Formula & Case & Theory & Remark & Result \\
\hline
amorphous InGaZnO4 & Ga atom (neighbours O at 1.78, 1.85 and 1.87 Å; nearest metal Zn at 2.81 Å; 1.7 Å from the defect) with the most spin in its sphere at an O vacancy (charge +1; the missing O was bonded to 2 In, 1 Ga and 1 Zn; nearest metals Ga at 1.7 Å, In at 2.4 Å, Zn at 2.6 Å, In at 2.8 Å and Zn at 3.2 Å) & HSE06 on r2SCAN geometries & a learned potential made the glass; this form is never the stable one in HSE06 & integrated s spin density within the atom's PAW sphere 0.086 electrons; p component of the local spin magnetization in the PAW sphere 0.097 electrons; d component of the site-projected spin magnetisation (PAW sphere) 0.010 electrons \\
amorphous oxide of Ga and Zn in the atomic ratio 1:1 & Ga atom (neighbours O at 1.88, 1.89, 1.95, 1.99 and 2.00 Å; nearest metal Ga at 3.11 Å; 5.58 Å from the defect) at an O vacancy holding one H (charge 0; as H on metal; the missing O was bonded to 2 Ga and 1 Zn; nearest metals Zn at 1.9 Å, Ga at 1.9 Å, Ga at 2.3 Å, Zn at 3.3 Å and Ga at 3.3 Å) & r²SCAN & a learned potential made the glass; this form is never the stable one in HSE06 & integrated s spin density within the atom's PAW sphere -0.001 electrons; p component of the local spin magnetization in the PAW sphere -0.002 electrons; d component of the site-projected spin magnetisation (PAW sphere) 0.000 electrons \\
amorphous In-Ga-Zn-O (In:Ga:Zn = 1:2:1) & O atom (neighbours Ga at 1.87 Å (which has 4 O), Ga at 2.03 Å (6 O), Zn at 2.11 Å (4 O), In at 2.28 Å (4 O); 4.24 Å from the defect) at an O vacancy holding one H (charge 0; as H on metal; the missing O was bonded to 1 In and 2 Ga; nearest metals Ga at 1.9 Å, In at 2.6 Å, Ga at 2.7 Å, In at 3.0 Å and In at 3.6 Å) & HSE06 on r2SCAN geometries & a learned potential made the glass; this form is never the stable one in HSE06 & integrated s spin density within the atom's PAW sphere 0.007 electrons; p component of the local spin magnetization in the PAW sphere 0.063 electrons \\
amorphous In-Ga-Zn oxide (In:Ga:Zn = 1:3:2) & Ga atom (neighbours O at 1.81, 1.88, 1.92 and 1.92 Å; H at 2.00 Å; nearest metal Ga at 2.86 Å; 1.89 Å from the defect) at an O vacancy holding one H (charge 0; as H on metal; the missing O was bonded to 3 Ga; nearest metals Ga at 1.9 Å, Ga at 1.9 Å, Ga at 2.5 Å, Ga at 3.3 Å and Ga at 3.3 Å) & r²SCAN & a learned potential made the glass; this form is never the stable one in HSE06 & integrated s spin density within the atom's PAW sphere 0.004 electrons; p component of the local spin magnetization in the PAW sphere 0.004 electrons; d component of the site-projected spin magnetisation (PAW sphere) 0.002 electrons \\
amorphous In-Ga-Zn-O (In:Ga:Zn = 3:1:2) & In atom (neighbours O at 2.08, 2.08, 2.14, 2.18 and 2.30 Å; H at 2.44 Å; nearest metal In at 3.05 Å; 2.44 Å from the defect) at interstitial H (charge 0; as H on metal; nearest metals Zn at 1.9 Å, In at 2.1 Å, In at 2.4 Å, Zn at 2.8 Å and In at 3.3 Å) & LAK on r2SCAN geometries & a learned potential made the glass; the structure isn't a minimum in HSE06; this form is never the stable one in HSE06 & integrated s spin density within the atom's PAW sphere -0.003 electrons; p component of the local spin magnetization in the PAW sphere -0.002 electrons; d component of the site-projected spin magnetisation (PAW sphere) 0.005 electrons \\
amorphous oxide of Ga and Zn in the atomic ratio 1:2 & O atom (neighbours Ga at 1.86 Å (which has 4 O), Zn at 1.92 Å (4 O), Zn at 2.15 Å (4 O), Zn at 2.27 Å (4 O); 2.61 Å from the defect) at an O vacancy (charge +1; the missing O was bonded to 4 Zn; nearest metals Zn at 1.7 Å, Zn at 2.1 Å, Zn at 2.1 Å, Zn at 2.6 Å and Zn at 3.2 Å) & r²SCAN & a learned potential made the glass; this form is never the stable one in HSE06 & integrated s spin density within the atom's PAW sphere 0.010 electrons; p component of the local spin magnetization in the PAW sphere 0.035 electrons \\
amorphous In-Ga-Zn-O (In:Ga:Zn = 1:1:2) & O atom (neighbours Ga at 1.84 Å (which has 4 O), Zn at 1.92 Å (4 O), Zn at 1.94 Å (4 O); H at 2.15 Å; 2.15 Å from the defect) at interstitial H (charge 0; as H on metal; nearest metals Zn at 1.7 Å, Ga at 2.0 Å, Zn at 2.3 Å, Ga at 2.5 Å and Ga at 3.4 Å) & LAK on r2SCAN geometries & a learned potential made the glass; the structure isn't a minimum in HSE06; this form is never the stable one in HSE06 & integrated s spin density within the atom's PAW sphere 0.008 electrons; p component of the local spin magnetization in the PAW sphere 0.201 electrons \\
amorphous In-Ga-Zn-O (In:Ga:Zn = 2:1:2) & O atom (neighbours Ga at 1.87 Å (which has 4 O), Zn at 1.99 Å (4 O), In at 2.16 Å (6 O); 2.61 Å from the defect) at interstitial H (charge 0; as H on metal; nearest metals Zn at 1.7 Å, Zn at 2.8 Å, Ga at 2.9 Å, In at 3.2 Å and In at 3.3 Å) & HSE06 on r2SCAN geometries & a learned potential made the glass; the structure isn't a minimum in HSE06; this form is never the stable one in HSE06 & integrated s spin density within the atom's PAW sphere 0.004 electrons; p component of the local spin magnetization in the PAW sphere 0.070 electrons \\